crystal; symmetry; system; theory; remark; result; observed
Ba2LaTaO6; R-3; -; DFT-PBE; -; "calculated largest Eg near the Fermi energy 3.738 eV; calculated gap between the highest occupied and lowest unoccupied levels 3.738 eV"; -
trigonal Mo₄SSe₇; P3m1, trigonal; tungsten-on-molybdenum substitution (site 2 of 4), site fraction 1/12; DFT (LDA); doubtful: it includes the strain energy of another functional's geometry; energy of substitution 0.48 eV; -
Ga3Al2P4As; Imm2; (100) surface, 3.9 Å film; HSE06@PBE; -; calculated smallest valence-to-conduction band gap at the same k-point 2.729 eV; -
cubic LiRh₂As(110); Fm-3m, cubic; d_slab = 8.3 Å; SevenNet-0 (machine-learned potential); -; surface energy σ 1.11 J/m²; -
rhombohedral AlBNSb(11-20); R3m, rhombohedral; d_slab = 5.1 Å; DFT-PBEsol; -; electron work function 4.41 eV; -
orthorhombic InGaSb₂(100); Pmn2₁, orthorhombic; d_slab = 8.9 Å; DFT-PBE; -; ionization energy 4.55 eV; -
hcp Pb; P63/mmc; (10-10) surface, 14.9 Å film; DFT-r2SCAN; -; calculated Eg 0.00 eV; bulk Pb (Fm-3m): band gap 0 eV (a metal, no gap)
trigonal InY₂AlN₄(11-20); P3m1, trigonal; d_slab = 3.6 Å; HSE06@PBE; -; calculated Eg 2.41 eV; -
orthorhombic CsAuO(100); Cmcm, orthorhombic; d_slab = 5.8 Å; HSE06@PBE; -; calculated Eg 2.30 eV; -
Tl5InI6; -; sheet; DFT-r2SCAN; doubtful; electron affinity 2.38 eV; -
trigonal Te; P3₁21, trigonal; +1.2% biaxial strain in the (0001) plane; PBEsol+D3(BJ); -; calculated gap between the highest occupied and lowest unoccupied levels 0.138 eV; -
2H-AgCoO₂; -; neutral missing cobalt atom, calculated in a cell of 32 atoms; DFT-PBEsol; -; calculated gap between the highest occupied and lowest unoccupied levels 0.000 eV; -
rhombohedral BiAsFeAlO₆; R3, rhombohedral; -; DFT-PBE; -; formation energy -1.52 eV per atom; -
W; Im-3m; (110) surface, 6.7 Å film; DFT-PBEsol; -; "average distance from each atom to its closest neighbor 2.679 Å; geometric slab thickness excluding atomic radii 4.332 Å; closest atom–atom distance 2.679 Å"; -
monoclinic Hf₂ZrS₆; C2/m, monoclinic; 2D sheet, 2 layers thick; SCAN; -; calculated Eg 1.38 eV; -
cubic Mo₆RuNi; Pm-3, cubic; platinum-on-nickel substitution, site fraction 1/4; DFT-PBE; -; density of electronic states g(E) within roughly 0.4 eV on either side of the Fermi level 1.079 states/eV per atom; -